amorphous SiO2 surface bearing 4.1 OH groups per nm², reaction O-H* + Ru(EtCp)2 → O-Ru(EtCp)* + EtCpH (Ru(EtCp)2 = bis(ethylcyclopentadienyl)ruthenium) at a full inhibitor layer of methanesulfonic acid (bound by MeSO3H + OH* → CH3SO3* + H2O; 3.4 per nm²), less one molecule per cell,, 1.45 nm² cell
functional: HSE06-D3(BJ)//r²SCAN+rVV10
remark: not checked against measurements; from a constrained structure, not a true saddle; one patch of a glass that a learned potential made; the slab has a lower form
transition-state energy relative to the separated reactants: 2.19 eV
activation energy from the adsorbed state: 3.14 eV

clean ruthenium (0001) surface, reaction MoO2Cl2 → MoOCl2* + O* at a full inhibitor layer of butylphosphonic acid (bound by BuPO3H2 → PC4H10O3* + ½ H2; 5.7 per nm²), 1.57 nm² cell
functional: rev-vdW-DF2//r²SCAN+rVV10
remark: not checked against measurements; an inhibitor lifts off the surface, over an unknown barrier; includes a rearrangement of the surface; other bonds change too; the inhibitors move aside, over an unknown barrier; the reference layer relaxed to a lower form; the top may be a constrained point on the way into the layer
transition-state energy relative to the separated reactants: 1.35 eV
shift of the transition-state energy by the inhibitor, inhibited less uninhibited surface, each at its best site: 3.87 eV